Simulation summary

When Mg3Ag7In2(116) [I4/mmm] is calculated with DFT-r2SCAN, the surface formation energy is 0.86 J/m^2.

When Ca24CuMg7O32 [Fmmm] is calculated with r2SCAN0, the density is 3.53 g/cm^3 and the decomposition energy (negative if stable) is 95 meV per atom.

When the (150) surface of TiNbOs [Cmcm] is calculated with DFT-r2SCAN, the work function is 3.64 eV.

We ran the study of a defect (r2SCAN+rVV10, against HSE06's band edges, with one trapped carrier's self-interaction removed) on As on S's site in Cd4SeS3 [Pmn21] and found that its ΔH_f of the defect at E_F = E_VBM + E_g/2 in its most favorable growth limit is 1.17 eV.

We ran a calculation of effective masses (r2SCAN on HSE06's structure, without spin-orbit coupling) on CuIn2PS2 [I-4m2] and found that its m*_DOS,e is 0.08 m_e, its density of states effective mass of holes m_dh is 1.94 m_e, its average effective mass of holes is 1.05 m_e, its minimum CB to CB+1 separation ΔE_min around the CBM is 1.76 eV, its m*_e along the lightest axis is 0.08 m_e and its maximum directional electron effective mass is 0.10 m_e.

We ran DFT-r2SCAN on Na3ScF6 [R3] and found that its self-trapping energy for holes is 2.01 eV, its hole polaron level above the VBM is 4.91 eV and its activation energy for hole hopping is 0.355 eV.

We ran DFT-HSE06 on Al4GeC4 [P63mc] and found that its calculated bandgap is 1.61 eV.

We ran vdW-DF-cx on 1T-VTe2 and found that its formation energy is -0.32 eV atom⁻¹.

When Ba3Ti2O7 [Fmm2] is calculated with the study of doping limits (r2SCAN, against HSE06's band edges), the n-type doping limit below the conduction band minimum is -0.76 eV, the p-type doping limit relative to the valence band maximum is 1.20 eV and the lower of the n-type and p-type doping limits is -0.76 eV.

When YBi2O4Br [P4/mmm] is calculated with r2SCAN+rVV10, the incompressibility is 79 GPa.

We ran r2SCAN+rVV10 on Bi3O2S3 [Cmce] and found that its net magnetic moment μ is 0.00 μ_B/atom.

We ran DFT-r2SCAN on SrLaPt [Pnma] and found that its formation energy is -0.81 eV atom⁻¹.

We ran r2SCAN+rVV10 on B2Te3 [Imm2] and found that its density is 5.99 g/cm^3, its cohesive energy is 3.73 eV atom⁻¹ and its total density of states (TDOS) at E_F is 0.088 per eV per atom.

We ran RPBE on Pt3Be2Zn(001) [P4/mmm] and found that its energy of hydrogen adsorption with the revised Perdew–Burke–Ernzerhof (RPBE) functional is -0.11 eV.

We ran vdW-DF-cx on GaGeTe [R-3m] and found that its formation energy is -0.20 eV atom⁻¹.

We ran DFT-r2SCAN on Sc3Mn4Al4 [Immm] and found that its net magnetic moment μ is 0.00 μ_B/atom.

When Er2CoGe6 [Amm2] is calculated with r2SCAN+rVV10, the volume per atom is 18.5 Å³ per atom.

When perovskite NaSbO3 is calculated with HSE06 (on a learned potential's structures, which DFT didn't relax again where its forces were small, with any size correction from that potential's own relaxations, and in HSE06's lattice) (remark: here with no correction for the supercell's size), the HSE06 migration energy for vacancy-mediated O diffusion along the most favorable pathway is 0.80 eV.

When F_i in ordered Hf0.5Zr0.5N [R-3m] is calculated with DFT-r2SCAN, the binding energy of an extra fluorine atom to the host lattice is 0.39 eV, the ΔV on adding one F atom is 11.6 Å3 and the net cell magnetic moment change ΔM for one added F atom is 0.00 Bohr magnetons.

When La2Pt3Si(110) [Pmm2] is calculated with DFT-r2SCAN, the surface formation energy is 1.07 J/m^2.

When the (102) surface of Co2ZnSi [P4/mmm] is calculated with RPBE (remark: on (102), O next to Co and Zn, H to Co), the RPBE dissociative adsorption energy of H2O (adjacent fragments) is -0.48 eV.

We ran the study of doping limits (r2SCAN+rVV10, against HSE06's band edges) on BaHgGeTe4 [Ama2] and found that its n-type doping limit below the conduction band minimum is -0.27 eV, its p-type doping limit relative to the valence band maximum is 0.29 eV and its lower of the n-type and p-type doping limits is -0.27 eV.

We ran DFT-r2SCAN on NiBe3Cd4Sn8P16 [I-4] and found that its largest site-resolved magnetic moment is 0.93 Bohr magnetons, its μ_0M_s is 0.00 T and its min(E_non-FM) − E_FM is -6 meV per magnetic atom.

When CaFe2SiC [Cmcm] is calculated with DFT-r2SCAN, the volume per atom is 13.5 Å³ per atom.